Computed values

1. nickel monoaluminide in Pm-3m, No. 221, cobalt diffusion via vacancies, replacing aluminum, with an aluminum-site vacancy as its partner: RPBE on r2SCAN geometries magnetic moment of Co (at the transition state) 0.57 μB
2. molybdenum monocarbide in P-6m2, No. 187, cobalt diffusion via vacancies, replacing molybdenum, with a molybdenum-site vacancy as its partner: HSE06 on r2SCAN geometries (remark: a hybrid on so coarse a k-mesh is unreliable in a metal) magnetic moment of Co (at the transition state) 1.76 μB